NaZnTeH in R-3m by r2SCAN+D4 => electron effective mass 0.31 m_e
ZrSiN$_{2}$O in Cc by PBEsol => electron effective mass 2.19 m_e
Cs$_{2}$NaIrCl$_{6}$ in P$\bar{3}$m1 by PBEsol (remark: doubtful) => electron effective mass 1.44 m_e
CdSiBr$_{6}$ in R$\bar{3}$ by LDA => electron effective mass 0.28 m_e
ScBiSbInO$_{6}$ in R3 by r2SCAN => electron effective mass 0.63 m_e
BaSr3S4 in P4/mmm by PBEsol => electron effective mass 0.41 m_e
ScAlO$_{3}$ (scandium aluminate) in Pmc2$_{1}$ by r2SCAN => electron effective mass 1.54 m_e
Sr2AuN in R-3m by r2SCAN (remark: doubtful) => electron effective mass 0.24 m_e
CrBr$_{2}$Cl in P1 by rVV10 (remark: doubtful) => electron effective mass 1.94 m_e
ordered Rb$_{0.5}$Na$_{0.5}$MgBi in P4mm by PBEsol (remark: doubtful: the gap is so narrow that the bands may be inverted) => electron effective mass 0.04 m_e
RbRhO$_{2}$ in R$\bar{3}$m by LAK (remark: doubtful) => electron effective mass 1.86 m_e
In$_{2}$CN$_{2}$O$_{2}$ in P6$_{3}$/mmc by revTPSS => electron effective mass 0.40 m_e